{"formula": "alpha-quartz SiO2", "sg": "P3221", "case": "Mg on Si's site next to interstitial Cu", "xc": "HSE06", "remark": "Mg_Si–Cu_i can rearrange into a lower defect; the host may rearrange around Mg_Si(0)", "pair binding energy for Mg_Si^{×} + Cu_i^{••} → (Mg_Si-Cu_i)^{••} (positive if bound) [eV]": 1.92}
{"formula": "InGaZnO4 (indium gallium zinc oxide)", "sg": "P2/m, No. 10", "case": "V_O-H_i pair, an ordered alloy", "xc": "HSE06", "pair binding energy for EF at the CBM (positive if bound) [eV]": 1.05, "pair binding energy for neutral defects (positive if bound) [eV]": 1.05}
{"formula": "m-zirconium oxide", "case": "Al_Zr-V_O pair", "xc": "PBE0", "pair binding energy for Al_Zr^{×} + V_O^{••} → (Al_Zr-V_O)^{••} (positive if bound) [eV]": 0.98, "pair binding energy for Al_Zr′ + V_O^{••} → (Al_Zr-V_O)^{•} (positive if bound) [eV]": 1.20, "pair binding energy for Al_Zr′ + V_O^{•} → (Al_Zr-V_O)^{×} (positive if bound) [eV]": 0.63, "pair binding energy for Al_Zr′ + V_O^{×} → (Al_Zr-V_O)′ (positive if bound) [eV]": 0.10}
{"formula": "HfZrO4", "sg": "Pc", "case": "Mg on Hf's site next to W on Hf's site, an ordered alloy", "xc": "HSE06", "remark": "the host may rearrange around Mg_Hf(0)", "pair binding energy for neutral defects (positive if bound) [eV]": 5.28}